First-principles data

magnesium tin nitride (MgSnN2) in R3m was studied in revPBE+D3(BJ), where its lowest Γ-point phonon frequency excluding acoustic modes (imaginary reported as negative) equals 115.5 cm⁻¹.